compound	space group	theory	remark	result	measured
ZrNi₂Ge₂ (zirconium nickel germanide)	P4/nmm, No. 129	r2SCAN meta-GGA	-	interband part of Im ε(ω) at a photon energy of 0.5 eV 48; interband part of Im ε(ω) at a photon energy of 0.75 eV 39; interband part of Im ε(ω) at a photon energy of 1 eV 25; interband part of Im ε(ω) at a photon energy of 1.25 eV 21; interband part of Im ε(ω) at a photon energy of 1.5 eV 22; interband part of Im ε(ω) at a photon energy of 2 eV 21	-
Tl₃TmY₂S₆ (thallium thulium yttrium sulfide)	C2/m, No. 12	r2SCAN+rVV10	-	cell volume per atom 25.5 Å^3/atom	-
Ba₄AsOTe	Cmcm, No. 63	r2SCAN+rVV10	-	average Bader charge of Ba 1.25 e; average Bader charge of As -1.97 e; average Bader charge of O -1.48 e; average Bader charge of Te -1.55 e	-
intermetallic CrFeNi	I4mm, No. 107	r2SCAN meta-GGA	-	average Bader charge of Cr 0.59 e; average Bader charge of Fe 0.03 e; average Bader charge of Ni -0.62 e	-
orthorhombic Ag₃Sn	-	r2SCAN meta-GGA	-	ωp 6.49 eV; square root of the mean-square Fermi velocity 10.9 ×10⁵ m/s; ρ0λ product 13.1 ×10⁻¹⁶ Ω m²; minimum plasma frequency 6.07 eV; maximum plasma frequency 7.02 eV; best-axis ρλ 11.8 ×10⁻¹⁶ Ω m²	-
Ca₂Cu₃Ga₄Si (calcium copper gallium silicide)	P4̄m2, No. 115	r2SCAN meta-GGA	-	spectral width of the hyperbolic regime 0.00 eV; mean interband ε″ (800–2500 nm) 35	-
SnSb₁₁ (tin antimonide)	P3m1, No. 156	r2SCAN+rVV10	-	computed Eg 0.00 eV	-
Sr₃Si₂B₆O₁₆	P1̄, No. 2	r2SCAN meta-GGA	-	effective hole mass 17° away from the [101̄] direction 4.7 m_e; effective hole mass 16° away from the [101] direction 13 m_e; hole mass 11° off the (010) normal 20 m_e	-
Y₅Te (yttrium telluride)	P4/mmm, No. 123	r2SCAN meta-GGA	-	normalized volume derivative of the magnetic moment, (V/M)(dM/dV) 0.82; bulk modulus under hydrostatic loading 46.4 GPa	-
AgBiTe₂ (silver bismuth telluride)	Pnma, No. 62	HSE06 hybrid DFT	-	computed Eg 1.04 eV	AgBiTe2 (rocksalt (B1), Fm-3m): band gap 0.3 eV
Rb₂KAgCl₄ (rubidium potassium silver chloride)	Cmcm, No. 63	r2SCAN+rVV10	-	Rb 4p PDOS per atom integrated over occupied states 6.0; occupied Rb 4p band center relative to the valence band maximum -8.84 eV; K 3p PDOS per atom integrated over occupied states 6.0; occupied K 3p band center relative to the valence band maximum -12.12 eV; Ag 4d PDOS per atom integrated over occupied states 9.9; occupied Ag 4d band center relative to the valence band maximum -1.63 eV	-
IrAl₆Si₂ (iridium aluminum silicide)	P6̄2m, No. 189	r2SCAN meta-GGA	-	Re(ε) at 633 nm 16; imaginary relative permittivity (2nk) at 633 nm 35	-
MgMnSe2	Pna21	r2SCAN+rVV10	-	electron effective mass for density of states calculations 0.44 m_e; Nc at room temperature 7.3e+18 cm^-3; CB1–CB2 separation within the CBM spin channel 0.10 eV; effective mass (holes) 1.7 m_e; DOS effective mass m*_DOS (holes) 2.8 m_e; Nv at room temperature 1.2e+20 cm^-3	-
C₈H₁₇BrN₂	P2₁, No. 4	r2SCAN+rVV10	-	Br 4p PDOS per atom integrated over occupied states 5.7; occupied Br 4p band center relative to the valence band maximum -0.34 eV	-
Y₂SeF₄	R3̄m, No. 166	r2SCAN meta-GGA	-	band-gap shift per unit pressure 23.4 meV/GPa; computed band gap volume deformation potential -2.70 eV; computed direct-gap volume deformation potential aV -2.68 eV; bulk modulus under hydrostatic loading 115 GPa	-
Rb₂UI₆ (rubidium uranium iodide)	P2₁/c, No. 14	r2SCAN+U	-	minimum U–I interatomic distance 3.01 angstrom; minimum Rb–I interatomic distance 3.71 angstrom	-
intermetallic Zr₃Au₂Zn₇	R3̄m, No. 166	r2SCAN meta-GGA	-	magnetic moment 0.20 Bohr magnetons per atom	-
intermetallic Ra₅Al₅Pb	P6̄m2, No. 187	r2SCAN meta-GGA	-	ωp 1.84 eV; square root of the mean-square Fermi velocity 3.66 ×10⁵ m/s; ρ0λ product 58.0 ×10⁻¹⁶ Ω m²; minimum plasma frequency 1.52 eV; maximum plasma frequency 2.34 eV; best-axis ρλ 39.8 ×10⁻¹⁶ Ω m²	-
ordered Ga₀.₅Al₀.₅	I4₁/amd, No. 141	r2SCAN meta-GGA	-	average Bader volume of Ga 19.1 Å³; average Bader volume of Al 14.0 Å³	-
Zn₂PaBr₈ (zinc protactinium bromide)	C2/m, No. 12	HSE06 hybrid DFT	-	computed minimum direct energy gap 3.26 eV	-
K₂Be₃SiAs₄	C222, No. 21	r2SCAN meta-GGA	-	electron effective mass 0.53 m_e	-
intermetallic YPdZn	Pnma, No. 62	r2SCAN meta-GGA	metallic, and in good metals electrons carry most of the heat	Wiedemann–Franz electronic thermal conductivity at room temperature 27 W m⁻¹ K⁻¹; Pugh's ductility index (B/G) 4.02; longitudinal sound velocity vL 4.17 km/s; vt 1.80 km/s; Debye velocity 2.04 km/s; TD 226 K; amorphous limit of the lattice thermal conductivity 0.60 W m⁻¹ K⁻¹	-
SrZnPoO	P6₃mc, No. 186	r2SCAN shifted to the HSE06 gap with spin–orbit coupling	-	computed energy difference ΔE (absorption onset minus band gap) 0.09 eV; E_onset (direct absorption, α = 10/μm) 3.07 eV; α_direct at λ = 589 nm 6.5 per μm; ideal solar cell efficiency for a 0.5 μm thick absorber with direct absorption only 27.0 %	-
intermetallic Pt₂AuZn₆	C2/m, No. 12	r2SCAN meta-GGA	-	single-crystal elastic constant C44 76.7 GPa; single-crystal elastic constant C55 36.7 GPa; single-crystal elastic constant C66 64.3 GPa; single-crystal elastic constant C15 7.4 GPa; single-crystal elastic constant C25 1.9 GPa; single-crystal elastic constant C35 -5.6 GPa	-